Ta2NbCN2 (Pm)
functional: LAK
remark: doubtful: it includes the strain energy of another functional's geometry
formation enthalpy: -0.96 eV per atom

WTeMoO9 (P2/m)
functional: revTPSS
remark: doubtful: it includes the strain energy of another functional's geometry
formation enthalpy: -1.49 eV per atom

Sr2ZrSnO6 (P4/mmm)
functional: optB88-vdW
remark: doubtful: it includes the strain energy of another functional's geometry
formation enthalpy: -3.07 eV per atom

GeZnSSe (Amm2)
functional: PET-OMat-S (machine-learned potential)
remark: doubtful: it includes the strain energy of another functional's geometry
formation enthalpy: -0.22 eV per atom

Ag2AuSn (Pmm2)
functional: RPBE
formation enthalpy: -0.05 eV per atom

ZnCdSn4O6 (Cm)
functional: PBEsol
formation enthalpy: -1.21 eV per atom

CaBi2 (Cmcm)
functional: LAK
remark: doubtful: it includes the strain energy of another functional's geometry
formation enthalpy: -0.43 eV per atom

Sc4C2TeSe (R3m)
functional: r²SCAN+D3(BJ)
formation enthalpy: -0.76 eV per atom

CdMgSSe (R3m)
functional: PBEsol
formation enthalpy: -0.96 eV per atom

HfNbN2 (C2/m), C2/m order
functional: r²SCAN+rVV10
remark: doubtful: it includes the strain energy of another functional's geometry
formation enthalpy: -1.65 eV per atom

VNb2CN2 (P3m1)
functional: PET-OMAD-S (machine-learned potential)
formation enthalpy: -0.97 eV per atom

SiGeO4 (F-43m)
functional: MACE-MPA-0 (machine-learned potential)
formation enthalpy: -2.33 eV per atom